{"compound": "P on W sites at the (211) twin boundary in C11b WSi₂", "system": "most stable site, one solute atom per 0.85 nm²", "method": "r²SCAN", "closest P-Si separation at the solute atom [Å]": 2.22, "closest P-W separation at the solute atom [Å]": 2.54, "P solute charge from Bader analysis [e]": -1.22, "atomic volume of the P solute (Voronoi) [Å3]": 15.1}